Computed values

In$_{2}$ScY (#123)
functional: r2SCAN meta-GGA
spectral position of the reflectivity minimum: 670 nm
reflectivity at the dip: 47 %